Computed values

Compound  Space group  Case  Theory  Density of states within about 0.4 eV of the Fermi energy [states/eV per atom]
NiCu8Sb3  I-4m2  -1% uniaxial strain along [001]  DFT (PBE)  0.363